DFT results

Compound, System, Theory, Calculated band gap [eV], measured
GaSb(110), 13.0 Å film, LDA, 0.4, bulk GaSb (F-43m): band gap 0.67 eV (298 K)